{"formula": "bare Si(100), with buckled dimers (p(2×2))", "case": "F atom (bonded to Si of the surface; one of 3 alike) of reacted SF4 (split into FS (on Si) and 3 × F (on Si)), coverage 0.85 per nm²", "xc": "r2SCAN on r2SCAN+rVV10 geometries", "remark": "other products may be lower", "Q_Bader of F (ground state) [e]": -0.85, "F Bader charge (core-hole state, incl. hole charge) [e]": -0.05, "increase in the adsorbate's Bader electron population with the core hole (an overestimate of the charge transfer)": 0.14, "difference between the highest and lowest initial-state F 1s shifts of like atoms [eV]": 0.41}
{"formula": "(101) surface of α-cristobalite SiO2 bearing 2.4 trimethylsiloxy and 2.4 OH groups per square nanometer", "case": "F atom (in C4F6; bonded to C; F-C 1.38 Å; one of 3 alike) of reacted hexafluorobutadiene (turned into C5H3F6 (with CH3 from the slab, on Si)), areal coverage of 0.61 per square nanometer", "xc": "r2SCAN on r2SCAN+rVV10 geometries", "remark": "one of several forms of this termination; other products may be lower", "Q_Bader of F (ground state) [e]": -0.67, "F Bader charge (core-hole state, incl. hole charge) [e]": 0.06, "increase in the adsorbate's Bader electron population with the core hole (an overestimate of the charge transfer)": 0.31, "difference between the highest and lowest initial-state F 1s shifts of like atoms [eV]": 0.25}
{"formula": "bare Ru(0001)", "case": "F atom (bonded to C; F-C 1.35 Å; one of 2 alike) of intact adsorbed hexafluorobutadiene, coverage 0.99 per nm²", "xc": "r2SCAN on r2SCAN+rVV10 geometries", "Q_Bader of F (ground state) [e]": -0.66, "F Bader charge (core-hole state, incl. hole charge) [e]": 0.02, "increase in the adsorbate's Bader electron population with the core hole (an overestimate of the charge transfer)": 0.68}
{"formula": "fluorinated monoclinic HfO2(-111) surface (18.3 F/nm²)", "case": "surface F atom (bonded to 2 Hf; 0.1 Å above the adsorbate-free surface's top heavy atom; one of 2 alike) beside reacted F2 (split into 2 × F (on Hf)), areal coverage of 0.76 per square nanometer", "xc": "r2SCAN on r2SCAN+rVV10 geometries", "remark": "the surface is metastable, as it has a lower form; other products may be lower", "Q_Bader of F (ground state) [e]": -0.73, "F Bader charge (core-hole state, incl. hole charge) [e]": 0.02, "difference between the highest and lowest initial-state F 1s shifts of like atoms [eV]": 0.22}